DFT results

With r2SCAN on HSE06 geometries, we obtain for interstitial Fe in monoclinic HfO2 (P21/c) (charge +2, spin 2, about Ci symmetry, nucleus: O with 4 Hf at 2.17 to 2.28 Å, 2.57 Å from the atom with the most spin, mean of 2 alike) (remark: the sign means little, as η is near 1) a CQ(¹⁷O) of 1.37 MHz.